Task: estimate the r2SCAN meta-GGA result for strontium nitride chloride (space group R-3m) (evaluated at temperature T = 300 K).
Answer: lattice thermal conductivity κL 4.2 W/mK, isotope-pure lattice thermal conductivity (LTC) 4.2 W/mK, κ_lat (grain size 100 nm) 3.4 W/mK, lattice contribution to the thermal diffusivity 2.5 mm²/s, ρc_v 1.67 MJ/(m³ K) and specific-heat-weighted anharmonic phonon linewidth in percent of frequency 3.0